TaZn$_7$ (Fm$\bar{3}$m) by LDA => D(E) averaged from about 0.2 eV below to about 0.2 eV above E$_F$ 0.275 states/eV per atom
rock-salt zirconium nitride (Fm$\bar{3}$m), strained +1.5% in shear between [001] and [110] by LDA => D(E) averaged from about 0.2 eV below to about 0.2 eV above E$_F$ 0.314 states/eV per atom, average v$_F$ 10.63 10⁵ m/s, energy relative to the unstrained structure 0.794 meV/atom, σ$_{shear}$ 1.634 GPa
AgIn$_6$Sn (P4/mmm) by r2SCAN+D3(BJ) (remark: doubtful) => D(E) averaged from about 0.2 eV below to about 0.2 eV above E$_F$ 0.447 states/eV per atom
Fe$_2$SnZr (Fm$\bar{3}$m), lattice parameters set to ZrRu$_2$Sn values by r2SCAN+SOC => D(E) averaged from about 0.2 eV below to about 0.2 eV above E$_F$ 1.253 states/eV per atom, maximum spin magnetic moment on a single atom 2.660 Bohr magnetons, highest atom-resolved orbital moment m$_L$ in absolute value 0.114 Bohr magnetons
hafnium triselenide (HfSe$_3$) (P2$_1$/m), ε$_{biax}$ = -3% in the (001) plane by LDA => D(E) averaged from about 0.2 eV below to about 0.2 eV above E$_F$ 0.272 states/eV per atom, energy relative to the unstrained structure 20.25 meV/atom, avg. in-plane stress (+ = tension) -4.851 GPa
lithium superoxide (LiO$_2$) (P4$_2$/mnm) by v2-sregTM => D(E) averaged from about 0.2 eV below to about 0.2 eV above E$_F$ 0.899 states/eV per atom
TiCo2NiSi5 (P3m1) by OFR2 => D(E) averaged from about 0.2 eV below to about 0.2 eV above E$_F$ 0.367 states/eV per atom
Pd$_5$Zn$_3$ (Cmmm), ε$_{biax}$ = -1.5% in the (010) plane by OFR2 => D(E) averaged from about 0.2 eV below to about 0.2 eV above E$_F$ 0.341 states/eV per atom
antimony (Sb) (P6$_3$/mmc) by LDA => D(E) averaged from about 0.2 eV below to about 0.2 eV above E$_F$ 0.658 states/eV per atom, average v$_F$ 11.30 10⁵ m/s
GaSbSeTe$_2$ (R3m), external pressure of 2 GPa by r2SCAN+D3(BJ) => D(E) averaged from about 0.2 eV below to about 0.2 eV above E$_F$ 0.132 states/eV per atom
Ag$_5$Pt$_3$ (R$\bar{3}$m) by PBEsol (remark: doubtful) => D(E) averaged from about 0.2 eV below to about 0.2 eV above E$_F$ 0.384 states/eV per atom
AlCuPtRu (F$\bar{4}$3m) by HSE06 (remark: doubtful: the average over energy may be far from the value at the Fermi level itself, and can even change the other way) => D(E) averaged from about 0.2 eV below to about 0.2 eV above E$_F$ 0.555 states/eV per atom